Computed values

Fe-Co-Pt compound FeCoPt (space group P3m1) / EAM (force field) / mean atomic volume 12.3 Å3/atom
MnCoAs (space group P-62m) / MACE-MPA-0 (machine-learned potential) / bulk modulus 140 GPa